At the r2SCAN+rVV10 level, a surface Si atom (bonded to 4 O, and to O of the adsorbate; 1.5 Å below the adsorbate-free surface's top heavy atom) beside intact adsorbed tBuCOOH on dried amorphous SiO2, with strained, exposed Si and 1.4 free OH per nm² (coverage 0.69 per nm²) (remark: one small patch, and a learned potential made the glass; the surface is metastable, as it has a lower form; at best metastable, as a reacted form is lower) shows a d_min(Si–O) of 1.70 angstrom, a longest Si-O bond distance of 1.81 angstrom and a Si–O(ads) bond length of 1.78 angstrom.